Q: What does RPBE//rev-vdW-DF2 give for the reaction SiBrI* → SiBr* + I* on Si-terminated hexagonal MoSi2(10-11) (remark: the surface itself rearranges; the saddle has no imaginary mode on a rigid slab; the barrier may be too low, as DFT didn't follow the whole path)?
A: The forward activation barrier from the adsorbed reactant is 0.23 eV.

Task: estimate the optB88-vdW//rev-vdW-DF2 result for CH₃NH₂* dissociation to CH₃* + NH₂* over the Ru/Si-terminated CsCl-type RuSi(110) slab (remark: the same calculation in rev-vdW-DF2 missed its lab check).
Answer: forward activation barrier from the adsorbed reactant 2.35 eV and transition-state energy relative to the gas-phase reactant 1.19 eV

Q: What does rev-vdW-DF2 give for the decomposition of chemisorbed or physisorbed SiHCl to surface-bound SiCl and H on Si/Ti-terminated Ti₅Si₃(0001) (remark: this method missed its lab check; the program warned about an electronic state; the barrier may be too low, as DFT didn't follow the whole path)?
A: The forward activation barrier from the adsorbed reactant is 0.72 eV.

Task: estimate the r2SCAN+rVV10//rev-vdW-DF2 result for formation of cyclo[CCH₂CH₂CHCCHCH₂CH]* and H* from cyclo[CCH₂CH₂CHCCH₂CH₂CH]* on the Ir(111) facet (remark: the same calculation in rev-vdW-DF2 missed its lab check).
Answer: forward activation barrier from the adsorbed reactant 0.30 eV

Task: estimate the rev-vdW-DF2 result for the reaction SiFI* → SiI* + F* on Si/Ti-terminated C54-TiSi2(131) (axes a < b < c) (remark: this method missed its lab check).
Answer: forward activation barrier from the adsorbed reactant 0.12 eV

Q: What does RPBE//rev-vdW-DF2 give for the reaction Rh(C2H4)2(Cp)* → Rh(cyclo[CCHCHCHCH])(C2H4)2* + H* on Rh(111) precovered with 5.1 O per nm² (supercell area of 1.57 nm²)?
A: The forward activation barrier from the adsorbed reactant is 0.85 eV and the E_TS(covered) − E_TS(clean), both relative to the gas phase is -0.02 eV.

Q: What does rev-vdW-DF2 give for the formation of MoBr* and N* from MoNBr* on the Mo/N-terminated β-Mo₂N(001) slab (remark: this method missed its lab check; the surface itself rearranges)?
A: The forward activation barrier from the adsorbed reactant is 0.79 eV.

Q: What does RPBE//rev-vdW-DF2 give for decomposition of adsorbed CNCNC to adsorbed CNC and adsorbed CN on the Ni(111) surface?
A: The forward activation barrier from the adsorbed reactant is 0.67 eV.

Q: What does rev-vdW-DF2 give for the reaction AlHI* → AlI* + H* on Cu(111) (remark: this method missed its lab check; an adsorbate has partly split)?
A: The forward activation barrier from the adsorbed reactant is 0.27 eV.

Q: What does rev-vdW-DF2 give for the CO(a) → C(a) + O(a) step on a Mo₃Si(110) slab with Si termination (remark: this method missed its lab check; a much lower path may exist)?
A: The forward activation barrier from the adsorbed reactant is 2.01 eV and the transition-state energy relative to the gas-phase reactant is 0.32 eV.

Task: estimate the r2SCAN+rVV10//rev-vdW-DF2 result for the reaction RuOF* → RuO* + F* on Ru(0001) precovered with 5.9 N per nm² (1.02 nm² cell) (remark: the same calculation in rev-vdW-DF2 missed its lab check on clean surfaces' barriers; the barrier may be too high, as the path starts above the reactants' lowest state).
Answer: forward activation barrier from the adsorbed reactant 1.16 eV, E_a,rev (from separately adsorbed products) 1.21 eV and E_TS(covered) − E_TS(clean), both relative to the gas phase 1.39 eV

Q: What does optB88-vdW//rev-vdW-DF2 give for the conversion of adsorbed cyclopentadiene to surface-bound cyclopentadienyl and atomic hydrogen on the Hf/N-terminated (100) face of HfN (remark: the same calculation in rev-vdW-DF2 missed its lab check; the program warned about an electronic state)?
A: The forward activation barrier from the adsorbed reactant is 0.81 eV and the transition-state energy relative to the gas-phase reactant is -1.11 eV.

Task: estimate the RPBE//rev-vdW-DF2 result for cyclo[CH₂CH₂CHCHCH]* → CpH* + H* on Mo(110).
Answer: forward activation barrier from the adsorbed reactant 0.26 eV

Task: estimate the RPBE//rev-vdW-DF2 result for AlHI* -> AlH* + I* on γ-TiAl(110) with Al termination.
Answer: forward activation barrier from the adsorbed reactant 0.20 eV

Task: estimate the r2SCAN+rVV10//rev-vdW-DF2 result for the reaction SiH2Cl* → SiHCl* + H* on Si-terminated ZrSi2(021) (axes c < a < b) (remark: the same calculation in rev-vdW-DF2 missed its lab check).
Answer: forward activation barrier from the adsorbed reactant 0.49 eV

Q: What does optB88-vdW//rev-vdW-DF2 give for Co(CH₂CHCH₂)(CO)₃(a) → Co(CH₂CHCH₂)(CO)₂(a) + CO(a) at the Si-terminated CoSi₂(111) surface (remark: the same calculation in rev-vdW-DF2 missed its lab check; an adsorbed state has a lower form, perhaps behind a barrier)?
A: The forward activation barrier from the adsorbed reactant is 0.43 eV.

Q: What does optB88-vdW//rev-vdW-DF2 give for θ-CuAl₂(001), Al-terminated: cyclo[CH₂CH₂CH₂CH₂CH₂CH₂CH₂CH]* → cyclo[CH₂CH₂CH₂CH₂CH₂CH₂CHCH]* + H* (remark: the same calculation in rev-vdW-DF2 missed its lab check)?
A: The forward activation barrier from the adsorbed reactant is 1.06 eV.

Q: What does optB88-vdW//rev-vdW-DF2 give for the surface reaction CH₃O* → CH₃* + O* on the Si-terminated IrSi(011) surface (axes b < a < c) (remark: the same calculation in rev-vdW-DF2 missed its lab check)?
A: The forward activation barrier from the adsorbed reactant is 2.29 eV.

Q: What does r2SCAN+rVV10//rev-vdW-DF2 give for the decomposition of chemisorbed or physisorbed PH₃ to surface-bound PH₂ and H on Ni/Si-terminated NiSi(111) (remark: the same calculation in rev-vdW-DF2 missed its lab check)?
A: The forward activation barrier from the adsorbed reactant is 0.32 eV and the transition-state energy relative to the gas-phase reactant is -0.64 eV.

Q: What does optB88-vdW//rev-vdW-DF2 give for P2* dissociation into 2 P* on the Al/Sc-terminated Al₃Sc(111) surface (remark: the same calculation in rev-vdW-DF2 missed its lab check)?
A: The forward activation barrier from the adsorbed reactant is 0.38 eV.

Task: estimate the r2SCAN+rVV10//rev-vdW-DF2 result for the reaction AlH2(CH3O)* → AlH2* + CH3O* on Al-terminated Al3Ta(110) (remark: the same calculation in rev-vdW-DF2 missed its lab check; the top lies below the separated reactants or products).
Answer: forward activation barrier from the adsorbed reactant 0.53 eV and transition-state energy relative to the gas-phase reactant -2.24 eV

Q: What does RPBE//rev-vdW-DF2 give for the decomposition of chemisorbed or physisorbed CH₃CH(CH₃)NC(CH₃)NC(CH₂)CH₃ to surface-bound CH₃CH(CH₃)NC(CH₃)NC(CH)CH₃ and H on Co/Si-terminated CoSi(100) (remark: the top lies below the separated reactants or products)?
A: The forward activation barrier from the adsorbed reactant is 1.24 eV.

Task: estimate the r2SCAN+rVV10//rev-vdW-DF2 result for the reaction RhH(CO)2* → Rh(CO)2* + H* on Al/Rh-terminated RhAl(110) (remark: the same calculation in rev-vdW-DF2 missed its lab check).
Answer: forward activation barrier from the adsorbed reactant 0.17 eV

Q: What does rev-vdW-DF2 give for the reaction SiH2OC(CH3)(CHC(CH3)(O))* → acac* + SiH2* on Si-terminated NiSi2(111) (acac: acetylacetonate) (remark: this method missed its lab check)?
A: The forward activation barrier from the adsorbed reactant is 1.12 eV.

Q: What does optB88-vdW//rev-vdW-DF2 give for Ta(HCl)(NH)Cl* → Ta(NH)Cl* + HCl* on TaN(101̄1) (ε phase, N-term.) (remark: the same calculation in rev-vdW-DF2 missed its lab check; only an estimate, as no saddle converged; a reactant or product has no intact minimum)?
A: The forward activation barrier from the adsorbed reactant is 0.38 eV.

Task: estimate the r2SCAN+rVV10//rev-vdW-DF2 result for SiCl₂SiCl₃(a) → SiCl₃(a) + SiCl₂(a) at the Si-terminated NbSi₂(101̄2) surface (remark: the same calculation in rev-vdW-DF2 missed its lab check; the saddle has no imaginary mode on a rigid slab).
Answer: forward activation barrier from the adsorbed reactant 0.42 eV

Q: What does optB88-vdW//rev-vdW-DF2 give for the reaction CCC* → C2* + C* on Si-terminated MnP-type RhSi(011) (axes b < a < c) (remark: the same calculation in rev-vdW-DF2 missed its lab check)?
A: The forward activation barrier from the adsorbed reactant is 2.23 eV.

Task: estimate the optB88-vdW//rev-vdW-DF2 result for the reaction Ni(cyclo[CCHCHCHCH])(Cp)* → Ni(Cp)* + cyclo[CCHCHCHCH]* on Ni-terminated δ-Ni2Si(100) (axes b < a < c) (remark: the same calculation in rev-vdW-DF2 missed its lab check).
Answer: forward activation barrier from the adsorbed reactant 0.59 eV

Q: What does optB88-vdW//rev-vdW-DF2 give for the reaction CH3NH2* → CH3* + NH2* on Al-terminated Al3Ti(110) (remark: the same calculation in rev-vdW-DF2 missed its lab check)?
A: The forward activation barrier from the adsorbed reactant is 1.87 eV and the transition-state energy relative to the gas-phase reactant is 0.81 eV.

Task: estimate the r2SCAN+rVV10//rev-vdW-DF2 result for the reaction HfCl* → Hf* + Cl* on Si-terminated HfSi(210) (axes b < c < a) (remark: the same calculation in rev-vdW-DF2 missed its lab check).
Answer: forward activation barrier from the adsorbed reactant 1.30 eV

Task: estimate the optB88-vdW//rev-vdW-DF2 result for the reaction Ru(chd)* → Ru* + chd* on Al-terminated RuAl(100) precovered with 9.3 Al per nm² (1.07 nm² cell, chd: 1,3-cyclohexadiene) (remark: the same calculation in rev-vdW-DF2 missed its lab check on clean surfaces' barriers; only an estimate, as no saddle converged).
Answer: forward activation barrier from the adsorbed reactant 1.84 eV and E_a,rev (from separately adsorbed products) 1.13 eV

Task: estimate the RPBE//rev-vdW-DF2 result for COH(ads) → CO(ads) + H(ads) on the Co(0001) surface.
Answer: forward activation barrier from the adsorbed reactant 1.10 eV